| formula | symmetry | theory | result |
|---|---|---|---|
| tetragonal MoIr$_{3}$Al$_{2}$ | P4/mmm | r2SCAN | free-carrier plasma energy without interband screening 5.14 eV; minimum unscreened plasma energy over polarizations 4.94 eV; solar energy absorption of an opaque layer 44 %; VLT (10 nm film) 17 %; hyperbolic window width 0.00 eV; average imaginary part of the interband relative permittivity (800–2500 nm) 21 |
| tetragonal Zr$_{2}$NiRuSb$_{2}$ | I$\bar{4}$2d | r²SCAN + SOC | spin splitting of the valence band 0.00 meV; valence-band spin-splitting coefficient α 0.06 eV Å; SOC-induced conduction-band spin splitting 0.00 meV |
| tetragonal SrZn$_{3}$Al$_{4}$ | P4/mmm | r2SCAN | L* 81; a* value 0.00; CIELAB b* -5; CIE 1976 a,b chroma 5 |
| cubic ZrCu$_{4}$Ga | F$\bar{4}$3m | r2SCAN | free-carrier plasma energy without interband screening 3.96 eV; lowest volume plasmon energy E$_{p}$ 14.43 eV; LSPR quality factor −ε′/ε″ (λ = 633 nm) 0.51; solar energy absorption of an opaque layer 34 %; VLT (10 nm film) 16 %; average imaginary part of the interband relative permittivity (800–2500 nm) 37 |